1. step in which adsorbed CH3C(O)CHC(CH2)O and adsorbed O react to give adsorbed CH2C(O)CHC(CH2)O and adsorbed OH on Ru(10-15): rev-vdW-DF2 (remark: this method missed its lab check) activation energy Ea (reference: reactants adsorbed separately) 1.33 eV
2. decomposition of the RhCl adsorbate to Rh and Cl adatoms on rhodium (211): rev-vdW-DF2 (remark: this method puts whole depositions too far uphill) ΔrE for separately adsorbed species -0.03 eV
3. F-loss channel forming RuO⁻ in DEA to gaseous RuOF: r2SCAN-D4//ωB97X-D3(BJ) (remark: not checked against measurements; a ground state's spin is unsure) 0 K thermochemical limit for the reaction 3.23 eV
4. amorphous Ga-Zn oxide (Ga:Zn = 5:1), O atom (bonded to 2 Ga and 1 Zn; 2.63 Å from the defect) at interstitial H (charge -1; as a hydroxyl; nearest metals Ga at 2.4 Å, Ga at 2.6 Å, Ga at 2.6 Å, Ga at 2.8 Å and Zn at 2.8 Å): HSE06 on r2SCAN geometries (remark: such values missed their lab check; a learned potential made the glass; it may ionize in a larger cell; metals trap two of the electrons, and in HSE06 such forms are almost never as stable as charge +1; includes a lasting rearrangement of the glass) C_Q(¹⁷O) 5.55 MHz
5. solid Fe(C6H5O)(C5H5) (C6H5O has SMILES [O-]C=C1C=CC=C1), crystal type: molecular, space group: P212121, formula units per primitive cell: 4: rev-vdW-DF2 (remark: this method missed its lab check on differences between like compounds) ZPE correction to the sublimation energy -4.1 kJ mol⁻¹
6. the aqueous conversion of [Ga(HP2O7)(OH)(H2O)3]⁻ (octahedral, singlet, ligand bound by 2 phosphoryl O, protonated at phosphoryl O) to [Ga(H2P2O7)(OH)2(H2O)2]⁻ (octahedral, singlet, ligand bound by 2 phosphoryl O, protonated at phosphoryl O ×2), balanced by liquid water; ligand, in any protonation state: pyrophosphate: PBE0-D3(BJ)/SMD//B3LYP-D4 with no outer waters (remark: not checked against measurements) ΔG° at 25 °C 1.1 kJ mol⁻¹
7. gas-phase reaction InCpMe2 → InMe2 + Cp: a collision-limit estimate on CCSD(T)//PBE0-D3(BJ) (remark: not checked against measurements) upper-bound log10 k(p→∞) at 200 °C, with k in s⁻¹ -8.8, upper-bound log10 k(p→∞) at 300 °C, with k in s⁻¹ -3.8, upper-bound log10 k(p→∞) at 400 °C, with k in s⁻¹ -0.3
8. reaction intermediate of Ga(C2H5)3 + AlCl3 → Ga(C2H5)2Cl + Al(C2H5)Cl2 (ligand exchange, gas phase), 2S+1 = 1, both reactant-side and product-side bonds present: ωB97M-V//ωB97X-D3(BJ) (remark: not checked against measurements) H(298 K) − ΣH(free reactants, 298 K) -96.1 kJ mol⁻¹
9. amorphous HfO2 surface with an OH density of 6.7 nm⁻², reaction O-H* + Hf(OtBu)4 → O-Hf(OtBu)3* + tBuOH (Hf(OtBu)4 = tetrakis(tert-butoxo)hafnium) at a full inhibitor layer of acetylacetone (enol) (bound by Hacac + OH* → C5H7O2* + H2O; 3.3 per nm²), lateral cell area: 1.19 nm²: r2SCAN+rVV10 (remark: not checked against measurements; crowded by its periodic images; from a constrained structure, not a true saddle; one patch of a glass that a learned potential made) activation barrier from the adsorbed state 4.14 eV
10. clean (0001) face of Al2O3 in the alpha phase, surface O atom (bonded to 5 Al; 2.1 Å below the adsorbate-free surface's top heavy atom; one of 3 alike) beside reacted GeCl4 (split into Cl3Ge (on Al and O) and Cl (on Al)), adsorption density 0.73 nm⁻²: r2SCAN ΔSCF on r2SCAN+rVV10 geometries (remark: its lab check passed, but had no case like this; other products may be lower) O 1s core-electron binding energy (CEBE) from the adsorbate-free substrate's vacuum level on a scale anchored to one measured line 535.90 eV, O 1s binding energy shift relative to the substrate peak 0.56 eV, O 1s CLS in the initial-state approximation, relative to the substrate peak 0.64 eV, final-state component of the O 1s CLS (referenced to the substrate line) -0.08 eV
11. InP [F-43m], Te on P's site at the coherent twin boundary on (111), a rotation twin, charge +1, relative to its site in the bulk on the polar fault's lower-energy side: HSE06 on r2SCAN geometries (VASP) (remark: not checked against measurements; uncertain by about 0.005 eV from the potential step across the fault) E_seg (hexagonal stacking, 1.3 Å from the fault midplane toward the cation face) -0.004 eV, site energy at 2.1 Å from the fault center toward the anion face (cubic stacking) 0.012 eV
12. underdense amorphous InGaZnO4 of density 5.24 g/cm³, Zn atom (bonded to 3 O; 2.33 Å from the defect) at interstitial H (charge -1; as a hydroxyl; nearest metals Zn at 2.3 Å, Zn at 2.6 Å, In at 2.9 Å, In at 3.0 Å and In at 3.3 Å): LAK on r2SCAN geometries (remark: such values missed their lab check; a learned potential made the glass; metals trap two of the electrons, and in HSE06 such forms are almost never as stable as charge +1) ⁶⁷Zn NQCC (C_Q) 54.9 MHz
13. bare W(110), reaction Mo(CO)6 → Mo(CO)5* + CO* at a full inhibitor layer of N,N-dimethylaniline (bound by PhNMe2 → C8H10N* + ½ H2; 2.0 per nm²), less one molecule per cell,, 1.48 nm² cell: rev-vdW-DF2//r2SCAN+rVV10 (remark: not checked against measurements; other bonds change too) energy of the adsorbed products relative to the separated reactants -4.79 eV
14. gaseous RhOCl(CO): ωB97X-D3(BJ) permanent dipole moment 1.87 D
15. quartz (silica) [P3221], F-Mg pair (FO–MgSi), charge -1, atom: Mg with 3 O at 1.84 to 1.86 Å and 1 F at 2.04 Å, part of the defect: r²SCAN ground-state Bader charge of Mg 1.67 e
16. decomposition of adsorbed Ti(N(CH3)2) to an adsorbed Ti atom and adsorbed N(CH3)2 on the Al-terminated (110) surface of Al3Ti: RPBE//rev-vdW-DF2 (remark: this method puts whole depositions too far uphill; the program warned about an electronic state) ΔrE for separately adsorbed species 0.41 eV